Simulation summary

Calculations on Ba2Rh3Sn in R-3m with DFT (r2SCAN) yield a mean Ba Bader volume of 23.0 Å³, a mean Rh Bader volume of 21.9 Å³ and a mean Sn Bader volume of 20.9 Å³.
Calculations on Yb4Ge3O9F6 in Cmcm with DFT (r2SCAN) yield a mean Yb Bader volume of 11.9 Å³, a mean Ge Bader volume of 7.1 Å³, a mean O Bader volume of 13.6 Å³ and a mean F Bader volume of 14.1 Å³.
With DFT (r2SCAN), we obtain for zirconium platinum germanide (ZrPtGe) in Pnma, No. 62 a mean Zr Bader volume of 13.9 Å³, a mean Pt Bader volume of 21.0 Å³ and a mean Ge Bader volume of 16.4 Å³.
With DFT (r2SCAN), we obtain for the Ni-Rh compound Ni3Rh2 in Immm, No. 71 a mean Ni Bader volume of 10.6 Å³ and a mean Rh Bader volume of 14.4 Å³.